First-principles data

β-K$_{3}$AlF$_{6}$ in I4/m / optB86b-vdW / formation energy: -3.33 eV per atom [observed: K3AlF6 (I41/a): formation enthalpy = -3326.3 kJ/mol, or -3.4475 eV/atom (298 K)]